Computed values

Formula & Case & Method & Remark & Result \\
\hline
cluster of 2 molybdenum atoms on the (101) face of α-cristobalite SiO2 bearing 4.9 NH2 groups per square nanometer & lowest-energy geometry found, no chemical reaction with the support & rev-vdW-DF2 & the same calculation in r2SCAN+rVV10 missed its lab check; may include a change of the surface itself; the surface is metastable, as it has a lower form & binding energy per atom against isolated adatoms (positive if bound) 2.35 eV; energy to detach one atom as an isolated adatom 4.69 eV; energy per atom relative to the bulk metal 3.91 eV; binding energy per atom against free atoms (positive if bound) 2.85 eV \\
monoclinic ZrO2 (P21/c) alloyed with Ge at 6.25% of the metal sites & on a (111) polar-phase template at -1% epitaxial strain, in its own energetically favored orientation, one Zr30Ge2O64 quasirandom configuration & DFT-r2SCAN & not checked against measurements; the monoclinic phase is strongly distorted & mean static permittivity (at fixed strain) 24.1; static permittivity normal to the film (at fixed strain, with its long axis at about 55° to the film's normal, its twofold axis at about 55° to the film's normal and the normal within its acute angle) 21.4; mean optical permittivity 4.82; lowest principal static permittivity (at fixed strain) 17.1; middle principal static permittivity (at fixed strain) 23.6; highest principal static permittivity (at fixed strain) 31.7 \\
the reaction Rh(acac)(cod)* → Rh(CH3C(O)CHC(CH2)O)(cod)* + H* on Rh(111) precovered with 0.6 acac per nm² & 1.57 nm² cell, acac: acetylacetonate, cod: 1,5-cyclooctadiene & harmonic transition-state theory on optB88-vdW//rev-vdW-DF2 & the same calculation in rev-vdW-DF2 missed its lab check on clean surfaces' barriers; may be too fast, as any rise to the separated fragments isn't counted & log10 of the forward rate constant in s⁻¹ (200 °C) 8.4; log10 of the forward rate constant in s⁻¹ (300 °C) 9.1; log10 of the forward rate constant in s⁻¹ (400 °C) 9.7 \\
the gas-phase dissociative electron attachment e⁻ + Zr(CH2Ph)Cl3 → ZrCl3 + CH2Ph⁻ & - & PBE0-D3(BJ)//ωB97X-D3(BJ) & not checked against measurements & thermochemical threshold energy at 0 K 1.82 eV \\